Crystal, Space group, System, Method, Average nearest-neighbor distance [angstrom], Extent of the slab's atomic coordinates along the surface normal [angstrom], Closest atom–atom distance [angstrom]
YCo2Si2, I4/mmm, "(100) surface, 7.7 Å film", r2SCAN, 2.360, 6.037, 2.195
(010)-oriented monoclinic RbSb surface, P2_1/c, t_film = 17.9 Å, r2SCAN, 3.260, 16.93, 2.744
ZrCu2Si2, I4/mmm, "(100) surface, 5.6 Å film", r2SCAN, 2.407, 4.023, 2.298
(100)-oriented tetragonal Cu8In surface, I4/mmm, t_film = 15.5 Å, r2SCAN, 2.477, 13.98, 2.380